Computed values

HSE06 on r2SCAN+rVV10 geometries run on wurtzite AlN alloyed with In at 33.3% of the cation sites, (0001) film at -1% biaxial strain, one quasi-random Al32In16N48 cell, lowest unconstrained path found for polarization reversal in 48 formula units (remark: not checked against measurements) finished: ferroelectric switching barrier = 89.8 meV per formula unit
PBEsol run on polar orthorhombic (Pca21) HfO2 with Ni on 6.25% of the cation sites and compensating vacancies on 3.12% of the O sites, stress-free, one quasi-random Hf30Ni2O62 cell, lowest unconstrained path found for polarization reversal in 32 formula units (remark: not checked against measurements; a structure wasn't relaxed in its final electronic state; an electronic state is unsure) finished: ferroelectric switching barrier = 29.1 meV per formula unit
r2SCAN+rVV10 run on polar orthorhombic (Pca21) ZrO2 with Y on 6.25% of the cation sites, Ce on 3.12% of the cation sites and compensating vacancies on 1.56% of the O sites, stress-free, one quasi-random Zr29Y2CeO63 cell, uniform polarization reversal through the tetragonal structure (remark: not checked against measurements) finished: ferroelectric switching barrier = 31.9 meV per formula unit, energy offset of the reversed-polarization state from the starting state, without dopant migration = 23.2 meV per formula unit, Psp (half the switching charge along c) = 45.4 μC/cm2
HSE06 on r2SCAN+rVV10 geometries run on wurtzite ZnO with Mg on 16.7% of the cation sites, (0001) film at +3% biaxial strain, one quasi-random Zn40Mg8O48 cell, lowest unconstrained path found for polarization reversal in 48 formula units (remark: not checked against measurements) finished: ferroelectric switching barrier = 48.3 meV per formula unit